First-principles data

At the hybrid DFT (HSE06) level, Te substituting for S in CdHg2SSe2 (space group Cm) (1-in-6 replacement) shows a substitution energy E_sub of 0.3 eV.
At the hybrid DFT (HSE06) level, Ga substituting for Zn in BeZnTe2 (space group I-42d) (1-in-8 replacement) (remark: doubtful) shows a total spin moment ms of the cell of 0.500 μ_B and a largest on-site spin moment of 0.136 μ_B.
At the HSE12s+SOC level, the (110) surface of LaSc2Al3 (space group P4/mmm) (7.3 Å film) (remark: doubtful: it includes the strain energy of another functional's geometry) shows a surface formation energy of 1.2 J/m².
Measurements on CuTa2O6 (phase not stated) find a band gap of 2.4 eV. At the hybrid DFT (HSE06) level, CuTa2O6 (space group Immm) (remark: doubtful) shows a calculated maximum gap around the Fermi energy of 3.017 eV.
At the M11-L level, Mg5Au3 (space group I4/mcm) shows an electronic density of states near the Fermi level (within about 0.4 eV) of 0.214 states/eV per atom.
At the DFT (r2SCAN) level, Ta substituting for Ti in a sheet of TiS2 (25% Ta) shows an electronic density of states near the Fermi level (within about 0.4 eV) of 0.410 states/eV per atom.
According to DFT (r2SCAN), Mg substituting for Ti in ZrTiSe4 (space group P2/m) (1-in-4 replacement) has an electronic density of states near the Fermi level (within about 0.4 eV) of 0.314 states/eV per atom.
At the hybrid DFT (HSE06) level, the neutral La vacancy in MgLa2Pd3As4 (space group P-4m2) (40-atom supercell, elemental reference states) (remark: doubtful: it includes the strain energy of another functional's geometry) shows a defect formation energy of 4.2 eV.